Simulation summary

Calculations on monoclinic Hf3Ta2N5 in C2/m, no. 12 with PET-OMAD-S (machine-learned potential) yield a Hill shear modulus of 127.1 GPa, a VRH-averaged elastic modulus E of 328.1 GPa, a Poisson's ratio (Hill) of 0.290, an aggregate compressional wave velocity VP of 5.422 km/s, a transverse sound velocity vt of the polycrystalline aggregate of 2.947 km/s and a Debye temperature derived from elastic moduli of 440.5 K. With MACE-MPA-0 (machine-learned potential), we obtain for monoclinic Rh3ReAs4 in Pm, no. 6 a Hill shear modulus of 58.75 GPa, a VRH-averaged elastic modulus E of 158.3 GPa, a Poisson's ratio (Hill) of 0.347, an aggregate compressional wave velocity VP of 4.931 km/s, a transverse sound velocity vt of the polycrystalline aggregate of 2.386 km/s and a Debye temperature derived from elastic moduli of 316.9 K. With DFT (r2SCAN), we obtain for tetragonal VGeO4 in I-4, no. 82 a Hill shear modulus of 11.78 GPa, a VRH-averaged elastic modulus E of 29.15 GPa, a stiffness matrix element C11 of 38.55 GPa, a stiffness matrix element C12 of -5.89 GPa, a stiffness matrix element C13 of 15.78 GPa and a stiffness matrix element C33 of 57.42 GPa. Calculations on cubic WPd3 in Pm-3n, no. 223 (lattice parameters set to WNi3 values) with PET-OMat-S (machine-learned potential) yield a Hill shear modulus of 134.6 GPa, a VRH-averaged elastic modulus E of 378.6 GPa, a stiffness matrix element C11 of 1185 GPa, a stiffness matrix element C12 of 416.1 GPa, a stiffness matrix element C44 of 54.37 GPa and a Poisson's ratio (Hill) of 0.406. Calculations on trigonal Co8RuIr in P3m1, no. 156 with SevenNet-0 (machine-learned potential) yield a Hill shear modulus of 56.26 GPa, a VRH-averaged elastic modulus E of 155.9 GPa, a stiffness matrix element C11 of 347.9 GPa, a stiffness matrix element C12 of 239.8 GPa, a stiffness matrix element C13 of 138.4 GPa and a stiffness matrix element C33 of 338.1 GPa. Calculations on tetragonal MgGeSe2 in P4/mmm, no. 123 with PET-MAD-S 1.6 (machine-learned potential) yield a Hill shear modulus of 39.59 GPa, a VRH-averaged elastic modulus E of 97.98 GPa, a stiffness matrix element C11 of 111.6 GPa, a stiffness matrix element C12 of 48.21 GPa, a stiffness matrix element C13 of 26.97 GPa and a stiffness matrix element C33 of 131.8 GPa. Calculations on monoclinic NaHgSe in C2/m, no. 12 with PET-MAD-S 1.6 (machine-learned potential) yield a Hill shear modulus of 6.55 GPa, a VRH-averaged elastic modulus E of 17.12 GPa, a Poisson's ratio (Hill) of 0.307, an aggregate compressional wave velocity VP of 2.011 km/s, a transverse sound velocity vt of the polycrystalline aggregate of 1.062 km/s and a Debye temperature derived from elastic moduli of 115.3 K. With GFN1-xTB (tight binding), we obtain for tetragonal CrRu8 in I4/mmm, no. 139 a Hill shear modulus of 153.8 GPa, a VRH-averaged elastic modulus E of 373.9 GPa, a stiffness matrix element C11 of 460.4 GPa, a stiffness matrix element C12 of 45.62 GPa, a stiffness matrix element C13 of 151.3 GPa and a stiffness matrix element C33 of 355.0 GPa. With PET-OMat-S (machine-learned potential), we obtain for NaTlIn2Cl4 in P2/m a Hill shear modulus of 7.51 GPa, a VRH-averaged elastic modulus E of 20.00 GPa, a Poisson's ratio (Hill) of 0.332, an aggregate compressional wave velocity VP of 2.751 km/s, a transverse sound velocity vt of the polycrystalline aggregate of 1.379 km/s and a Debye temperature derived from elastic moduli of 145.8 K. With PET-OMAD-S (machine-learned potential), we obtain for InAlTe2 in R-3m a Hill shear modulus of 21.82 GPa, a VRH-averaged elastic modulus E of 55.96 GPa, a ΔE relative to I4/mcm of 39.65 meV/atom, a Poisson's ratio (Hill) of 0.282, an aggregate compressional wave velocity VP of 3.424 km/s and a transverse sound velocity vt of the polycrystalline aggregate of 1.886 km/s. With DFT-PBEsol, we obtain for rhombohedral Pb4GeTe5 in R-3m, no. 166 a Hill shear modulus of 29.90 GPa, a VRH-averaged elastic modulus E of 73.93 GPa, a stiffness matrix element C11 of 84.26 GPa, a stiffness matrix element C12 of 18.72 GPa and a stiffness matrix element C13 of 35.92 GPa. Calculations on Y3Au2Pd3 in P-62m with PET-OMat-S (machine-learned potential) yield a Hill shear modulus of 25.51 GPa, a VRH-averaged elastic modulus E of 70.14 GPa, a stiffness matrix element C11 of 127.3 GPa, a stiffness matrix element C12 of 92.02 GPa, a stiffness matrix element C13 of 73.50 GPa and a stiffness matrix element C33 of 114.5 GPa. Calculations on cubic RbKZnTe in F-43m, no. 216 with PET-MAD-S 1.6 (machine-learned potential) yield a Hill shear modulus of 8.38 GPa, a VRH-averaged elastic modulus E of 21.35 GPa, a stiffness matrix element C11 of 23.68 GPa, a stiffness matrix element C12 of 11.78 GPa, a stiffness matrix element C44 of 10.54 GPa and a Poisson's ratio (Hill) of 0.274. Calculations on rhombohedral Ti2Ni3Rh3 in R-3m, no. 166 with PET-OMat-S (machine-learned potential) yield a Hill shear modulus of 108.5 GPa, a VRH-averaged elastic modulus E of 278.1 GPa, a stiffness matrix element C11 of 379.6 GPa, a stiffness matrix element C12 of 141.0 GPa, a stiffness matrix element C13 of 115.6 GPa and a stiffness matrix element C33 of 404.1 GPa. With MACE-MPA-0 (machine-learned potential), we obtain for trigonal NaLi2LuP2 in P-3m1, no. 164 a Hill shear modulus of 43.80 GPa, a VRH-averaged elastic modulus E of 103.7 GPa, a stiffness matrix element C11 of 138.6 GPa, a stiffness matrix element C12 of 34.43 GPa, a stiffness matrix element C13 of 27.80 GPa and a stiffness matrix element C33 of 66.32 GPa. Calculations on cubic WMn4Al in F-43m, no. 216 with HSE03 (remark: doubtful) yield a Hill shear modulus of 61.26 GPa, a VRH-averaged elastic modulus E of 150.4 GPa, a stiffness matrix element C11 of 165.9 GPa, a stiffness matrix element C12 of 54.84 GPa, a stiffness matrix element C44 of 65.42 GPa and a maximum local spin moment of 3.966 Bohr magnetons.